- AgCuNi2F8 [Cmmm], (110) surface, ending in half a plane of AgCu over 2 F: r2SCAN work function 6.7 eV
- cubic Mn₂CoAl [F4̄3m, cubic], (110) surface, Mn₂CoAl-terminated, with Mn₂CoAl beneath: r2SCAN work function 4.8 eV
- tetragonal SrIn₄ [I4/mmm, tetragonal], (112) surface, In-terminated, with SrIn₂ beneath: r2SCAN work function 3.8 eV
- Ca3Ni4In4 [I-43m], (211) surface, ending in NiIn (out of CaNiIn) over 2 Ni: r2SCAN work function 3.8 eV